* dissociation of adsorbed SiHN(CH$_{3}$)$_{2}$ into SiN(CH$_{3}$)$_{2}$* and H* on Si-terminated t-MoSi$_{2}$(112) (tetragonal): harmonic transition-state theory on RPBE//rev-vdW-DF2 (remark: a lower path, on which other bonds change too, may exist; the barrier may be too low, as DFT didn't follow the whole path) log₁₀(k_−1/s⁻¹), reverse step, per site with θ = 1 for each reacting adsorbate, T = 300 °C 8.4
* SiO$_{2}$(101) surface in the α-cristobalite phase with a silanol number of 4.9 OH/nm² (single silanols), etch step (*O)3ZrF + HF(g) + H2O(g) → (*O)2ZrF2···*OH + H2O(g) (HF adding across the Zr-O back bond, with H2O as the proton's relay; Zr in place of the reacting Si atom), 1.63 nm² supercell: RPBE//r2SCAN+rVV10 (remark: r2SCAN+rVV10 missed its lab check on barriers; a better way to the gas may need less; a lower path may exist; no saddle was found) overall activation energy (maximum energy rise from any state to any later state, desorption included) 0.48 eV
* monoclinic polymorph of Hf$_{0.25}$Zr$_{0.75}$O$_{2}$ (space group P21/c), zero external stress, random alloy modelled by one Zr$_{24}$Hf$_{8}$O$_{64}$ SQS: HSE06 on r2SCAN+rVV10 geometries (remark: not checked against measurements) highest occupied level relative to that of the polar Pca2_1 phase, aligned at the anions 0.01 eV, conduction band minimum relative to that of the polar Pca21 phase (aligned at the anions) -0.30 eV
* a bilayer of α-In2Se3-type Ga2Se3 (fourfold side down) sliding from AbBcA BaAcB to AbBcA CbBaC stacking, sites lettered from the bottom, anions in capitals: rev-vdW-DF2 (remark: not checked against measurements) lattice constant a (taken from the isolated layer and kept fixed) 3.808 angstrom
* rutile (100) TiO$_{2}$/SnO$_{2}$ SL, 3 and 1 cation planes in turn, stress-free, space group P2, the ideal rutile cell's axes, single domain at 0 K and fixed strain: PBEsol (remark: the same calculation in r2SCAN+rVV10 missed its lab check; functionals disagree on whether it's polar; the cell is polar, so this may be a frozen ferroelectric's response; undoped rutile TiO2 comes out much too soft) out-of-plane ε$_{r}$ between E = ±1 MV/cm 40.1, dielectric polarisation induced along the layer normal by a 1 MV cm⁻¹ field 3.47 μC/cm2, energy-storage density W at E = 1 MV/cm (E ⊥ layers) 1.73 J/cm³
* pristine Ru(0001), ordered monolayer of the carboxylic acid C3H6O2 (R-COOH → RCOO* + ½ H2, R = ethyl), 3.97 molecules/nm², 1 per cell: rev-vdW-DF2 (remark: this kind of calculation missed its lab check) d$_{SAM}$ (top uncoated-surface atom to top adsorbate atom, excl. H) 4.4 angstrom
* Ru/Rh(111) (single adatom, 1.5% biaxial tensile strain): r2SCAN+rVV10 (remark: not checked against measurements; functionals disagree on its spin; the slab's magnetism may be an artefact) lowest-barrier direction's hop activation energy 0.170 eV
* aqueous cleavage of the Si-N bond of Si(NH2)3-N(SiH3)2 (a cluster model of silicon nitride) by acetic acid, explicit solvation by 3 further H2O, 1 mol dm⁻³ etchant, by an associative mechanism: r2SCAN-D4/SMD//B3LYP-D4 (remark: this method missed its lab check) G(INT3, adduct) − G(separated reactants) at 25 °C -20.9 kJ mol⁻¹, ΔG(isolated reactants → Si–N cleavage TS4) at 25 °C 49.8 kJ mol⁻¹, Gibbs free energy of the product complex relative to the separated reactants at 25 °C -49.2 kJ mol⁻¹